DFT results

When the (100) facet of Ga₇AsN₈ in Cm is calculated with r²SCAN+rVV10, the ionization potential (IP) is 5.66 eV.
We ran r²SCAN on the (10-14) surface of Sc3TaS7 in R-3 and found that its ionization potential (IP) is 6.13 eV.
When the (01-15) surface of Ca2MgTe3 in R-3m is calculated with r²SCAN+rVV10, the ionization potential (IP) is 5.09 eV.
We ran r²SCAN on the (021) facet of Li₆BeO₄ in Pmmn and found that its ionization potential (IP) is 4.69 eV.